Calculated properties

With DFT-PBEsol, we obtain for the band of the symmetric N-C stretch of CH3 bonded to N (2 modes per cell) at the reacting site after the step O-H* + Mo(NMe2)4 → O-Mo(NMe2)3* + HNMe2 on α-cristobalite SiO2(101) slab bearing 4.9 single silanols (≡Si-OH) per square nanometer of surface (slab model with a cell area of 1.6 nm²) (remark: the product may have lower forms) an average length of the stretching bonds of 1.461 angstrom.